DFT results

| Formula | Case | Functional | Remark | Result |
|---|---|---|---|---|
| orthorhombic Pca2_1 Hf₀.₅Zr₀.₅O₂ with Al and Ti on 12.5% and 6.25% of the cation sites and compensating V_O on 3.12% of the O sites | at zero stress, single quasirandom Hf₁₃Zr₁₃Al₄Ti₂O₆₂ supercell without domain walls, tensor axes: 1 long axis, 3 along P (P = 0 in fluorite) | hybrid DFT (HSE06) | not checked against measurements; the polar phase is strongly distorted; a more distorted form of the stress-free polar phase is lower; uncertain, as one strain is very soft | piezoelectric charge coefficient (d33) -16.3 pm/V; piezoelectric charge coefficient (d31) -34.7 pm/V; piezoelectric charge coefficient (d32) 5.3 pm/V; piezoelectric charge coefficient (d15) -34.2 pm/V; piezoelectric charge coefficient (d24) 2.6 pm/V |
| substoichiometric polar Pca2_1 Hf₀.₅Zr₀.₅O₂ with uncompensated oxygen vacancies occupying 6.25% of the O sublattice | at zero stress, single quasirandom Hf₁₆Zr₁₆O₆₀ supercell without domain walls, tensor axes: 1 long axis, 3 along P (P = 0 in fluorite) | DFT (r2SCAN) | not checked against measurements | piezoelectric charge coefficient (d33) -4.9 pm/V; piezoelectric charge coefficient (d31) -1.8 pm/V; piezoelectric charge coefficient (d32) -1.8 pm/V; piezoelectric charge coefficient (d15) -2.6 pm/V; piezoelectric charge coefficient (d24) 7.4 pm/V; thin-film piezoelectric coefficient d33,f along c, substrate-clamped -6.18 pm/V |
| wurtzite AlN containing 50 at.% gallium relative to total cations | zero external stress, random alloy modelled by one Al₂₄Ga₂₄N₄₈ SQS, no domain walls | hybrid DFT (HSE06) | the same calculation in r2SCAN+rVV10 missed its lab check | piezoelectric charge coefficient (d33) 3.5 pm/V; piezoelectric charge coefficient (d31) -1.6 pm/V; piezoelectric charge coefficient (d15) -3.0 pm/V; thin-film piezoelectric coefficient d33,f along c, substrate-clamped 2.71 pm/V |
| polar orthorhombic (Pca21) ZrO2 with Gd on 12.5% of the cation sites and F on 6.25% of the anion sites | stress-free, one quasi-random Zr28Gd4O60F4 cell, single domain, axis 1 the long one and 3 along the polarization as counted from fluorite | DFT (LDA) | not checked against measurements | piezoelectric charge coefficient (d33) -3.2 pm/V; piezoelectric charge coefficient (d31) -0.3 pm/V; piezoelectric charge coefficient (d32) -2.2 pm/V; piezoelectric charge coefficient (d15) -1.1 pm/V; piezoelectric charge coefficient (d24) 9.2 pm/V; thin-film piezoelectric coefficient d33,f along c, substrate-clamped -4.19 pm/V |
| Mg-Ti co-doped wurtzite Al₀.₆₇Sc₀.₃₃N with 2.08% Mg and 2.08% Ti on the cation sites | zero external stress, random alloy modelled by one Al₃₀Sc₁₆TiMgN₄₈ SQS, no domain walls | r2SCAN+rVV10 | this method missed its lab check | piezoelectric charge coefficient (d33) 25.7 pm/V; piezoelectric charge coefficient (d31) -9.1 pm/V; piezoelectric charge coefficient (d15) -2.2 pm/V; thin-film piezoelectric coefficient d33,f along c, substrate-clamped 13.39 pm/V |
| wurtzite AlN with hafnium substituted on 12.5% of cation sites and a compensating cation-vacancy concentration of 4.17% of cation sites | zero external stress, random alloy modelled by one Al₄₀Hf₆N₄₈ SQS, no domain walls | hybrid DFT (HSE06) | the same calculation in r2SCAN+rVV10 missed its lab check | piezoelectric charge coefficient (d33) 13.4 pm/V; piezoelectric charge coefficient (d31) -4.4 pm/V; piezoelectric charge coefficient (d15) -2.3 pm/V; thin-film piezoelectric coefficient d33,f along c, substrate-clamped 9.52 pm/V |
| polar orthorhombic (Pca21) Hf0.5Zr0.5O2 with Ga on 3.12% of the cation sites and Ta on 3.12% of the cation sites | stress-free, one quasi-random Hf15Zr15GaTaO64 cell, single domain, axis 1 the long one and 3 along the polarization as counted from fluorite | r2SCAN+rVV10 | not checked against measurements | piezoelectric charge coefficient (d33) -2.3 pm/V; piezoelectric charge coefficient (d31) -3.9 pm/V; piezoelectric charge coefficient (d32) -2.4 pm/V; piezoelectric charge coefficient (d15) -3.4 pm/V; piezoelectric charge coefficient (d24) 7.9 pm/V; thin-film piezoelectric coefficient d33,f along c, substrate-clamped -4.14 pm/V |
| wurtzite Ga0.75Sc0.25N with La on 2.08% of the cation sites | stress-free, one quasi-random Ga35Sc12LaN48 cell, single domain | DFT (r2SCAN) | the same calculation in r2SCAN+rVV10 missed its lab check | piezoelectric charge coefficient (d33) 8.9 pm/V; piezoelectric charge coefficient (d31) -3.6 pm/V; piezoelectric charge coefficient (d15) -3.8 pm/V; thin-film piezoelectric coefficient d33,f along c, substrate-clamped 5.71 pm/V |